{"compound": "Mg4Ir2SnGe", "space_group": "#187", "method": "r2SCAN", "formation energy [eV/atom]": -0.46}
{"compound": "KInCl2F2", "space_group": "#123", "method": "r2SCAN", "formation energy [eV/atom]": -2.33}
{"compound": "AuAsTeO6", "space_group": "#163", "method": "r2SCAN", "formation energy [eV/atom]": -0.78}
{"compound": "RbAgNpBr6", "space_group": "P-31c", "method": "r2SCAN+U", "formation energy [eV/atom]": -1.47}
{"compound": "HfFeAl2", "space_group": "Pnma", "method": "r2SCAN", "formation energy [eV/atom]": -0.31}
{"compound": "SrPd4Si4", "space_group": "#87", "method": "r2SCAN", "formation energy [eV/atom]": -0.65}
{"compound": "BaPdPtGa5", "space_group": "#44", "method": "r2SCAN", "formation energy [eV/atom]": -0.63}
{"compound": "CaRh4In", "space_group": "F-43m", "method": "r2SCAN", "formation energy [eV/atom]": -0.31}